r²SCAN, at 300 K with vibrations gives Er<sub>3</sub>NiSi<sub>3</sub> [C2/m] a r2SCAN volume at 300 K including vibrational effects of 19.16 Å³ per atom.